DFT results

r²SCAN run on Cd5ZnS5Se (P3m1, no. 156), P = 1.5 GPa finished: computed band gap = 1.19 eV